Q: What does r2SCAN meta-GGA give for Br$_{6}$GdNa$_{3}$ (R$\bar{3}$, rhombohedral) (metal: Na, start: crystal)?
A: The capacity for Na of the first step of reduction is 19 mAh/g and the capacity for Na of the first step of oxidation is 104 mAh/g.